Calculated properties

Q: What does MACE-MPA-0 (machine-learned potential) give for Al3InGa2N6 in P1?
A: The AlGaN2–AlInN2 mixing energy (Cm endmembers as reference) is 7.638 meV/atom.